Calculated properties

Calculations on Pd2P4S5O7 in #1 with MACE-MPA-0 (machine-learned potential) (remark: doubtful: the cell and its end members may not have kept one structure) yield a mixing energy relative to PdP2O6 and PdP2S6 in the Pmna structure of 11.49 meV per atom. With DFT (r2SCAN), we obtain for Pd2P4SO11 in #3 (remark: doubtful: the cell and its end members may not have kept one structure) a mixing energy relative to PdP2O6 and PdP2S6 in the Pmna structure of 53.6 meV per atom.